DFT results

1. InSSbSe2, neutral Se_In center in a sheet, 35-atom cell, from the pure elements: SevenNet-l3i5 (machine-learned potential) formation energy 1.36 eV
2. Ir2NiPd (space group R-3m), (11-20) surface plane, 4.0 Å film: SOGGA E_vac − EF 4.78 eV
3. Hf2S3 (space group C2/m), (010) surface plane, 21.2 Å film: HSE03 (remark: doubtful: it includes the strain energy of another functional's geometry) surface energy γ 0.68 J/m²
4. C6NbZr5 (space group C2/m), (010) surface plane, 9.8 Å film: optPBE-vdW D(E) averaged from about 0.2 eV below to about 0.2 eV above EF 0.354 states/eV per atom
5. Al5P4Sb (space group Cm), (010) surface plane, 7.9 Å film: vdW-DF-cx (remark: doubtful: it includes the strain energy of another functional's geometry) surface energy γ 0.96 J/m²
6. Rh4Ru (space group I4/m), (001) surface plane, 7.5 Å film: HSE06 calculated bandgap energy 0.00 eV
7. Al5Ca2Ga2 (space group P4/mmm), Sn_Ga center, 1 in 8: vdW-DF-cx D(E) averaged from about 0.4 eV below to about 0.4 eV above EF 0.337 states/eV per atom
8. Fr2AgInCl6 (space group Fm-3m), neutral Cl vacancy, 40-atom cell: HSE06 calculated largest Eg near the Fermi energy 1.318 eV, calculated gap between the highest occupied and lowest unoccupied levels 0.192 eV, highest spin moment of any atom 0.356 μ_B
9. Sc3InAl2N6 (space group C2/m), neutral Al vacancy, 36-atom cell, from the pure elements: r2SCAN formation energy 8.06 eV
10. Ag3CuS2Se4Si2 (space group P1): r2SCAN enthalpy of formation -0.37 eV atom⁻¹
11. Co4NiRh3Ru4 (space group Fmm2): MACE-MPA-0 (machine-learned potential) cell volume per atom 13.0 Å³ per atom
12. AuCuPd6Sn4 (space group P-3m1): r2SCAN enthalpy of formation -0.38 eV atom⁻¹
13. CaIn2Ni (space group Cmcm), (001) surface plane, 11.3 Å film: HSEsol calculated bandgap energy 0.00 eV
14. Cu7Nb6 (space group R-3m): PET-MAD-S 1.6 (machine-learned potential) enthalpy of formation 0.02 eV atom⁻¹
15. As4BeGe2Zn (space group I-42m), (100) surface plane, 13.8 Å film: HISS ionization potential (IP) 4.75 eV
16. NbSi2Ta2 (space group P4/mbm): PBEsol+SOC D(E) averaged from about 0.4 eV below to about 0.4 eV above EF 0.565 states/eV per atom
17. Sc4PtCu2Ga (space group R-3m): r2SCAN D(E) averaged from about 0.4 eV below to about 0.4 eV above EF 0.616 states/eV per atom
18. MnFeNiGa (space group F-43m): PBEsol Debye temperature from elastic wave velocities 469.5 K
19. Ba2MgP2 (space group Cmc21), (100) surface plane, 4.4 Å film: HISS calculated Eg (direct) 1.688 eV
20. BaIrZr (space group P4/nmm): r2SCAN a 4.690 Å, lattice constant c 7.712 Å
21. MgPt4ScSi2 (space group Amm2): r2SCAN a 7.003 Å, length of lattice vector b 3.547 Å, lattice constant c 10.11 Å
22. Ba4Cu3Zn (space group Pmm2): AM05 D(E) averaged from about 0.4 eV below to about 0.4 eV above EF 0.692 states/eV per atom
23. Si3Sn2 (space group I-4m2), neutral Sn_Si center (site 1 of 3), 30-atom cell, Si-rich: AM05 (remark: doubtful: it includes the strain energy of another functional's geometry) formation energy -0.31 eV
24. ScPd9Ag2 (space group P4/mmm), neutral Sc-on-Pd antisite (site 3 of 4), 24-atom cell: r2SCAN+SOC D(E) averaged from about 0.4 eV below to about 0.4 eV above EF 0.635 states/eV per atom
25. AlAs3Ga5P3 (space group P3m1), Hg_Ga center (site 1 of 5), 1 in 15: PET-OMat-S+D3(BJ) (machine-learned potential) substitutional energy 1.53 eV
26. Pd3TiZn2 (space group P4/mmm): BEEF-vdW (remark: doubtful: it includes the strain energy of another functional's geometry) enthalpy of formation -0.52 eV atom⁻¹
27. Ca4Pd3Rh (space group P4/mmm), neutral Rh_Ca center, 32-atom cell: HSE06 D(E) averaged from about 0.4 eV below to about 0.4 eV above EF 0.364 states/eV per atom
28. Ga5IrSc3 (space group P31m), neutral Ir_Sc center, 27-atom cell, from the pure elements: PBEsol formation energy 2.39 eV
29. N4Y3Zr2 (space group P-3m1): mTASK D(E) averaged from about 0.4 eV below to about 0.4 eV above EF 0.328 states/eV per atom
30. Pd8Si (space group I4/mmm): PBEsol D(E) averaged from about 0.4 eV below to about 0.4 eV above EF 0.988 states/eV per atom
31. Ca6OSn2 (space group P-3m1): r2SCAN a 6.937 Å, lattice constant c 5.694 Å, calculated density 3.457 g/cc, average nearest-neighbor distance ⟨dNN⟩ 2.632 Å, minimum atomic pair distance r_min 2.394 Å
32. NaAgF6 (space group R-3), K substituting for Na, 1 in 4: HSE06 (remark: doubtful: it includes the strain energy of another functional's geometry) substitutional energy -0.26 eV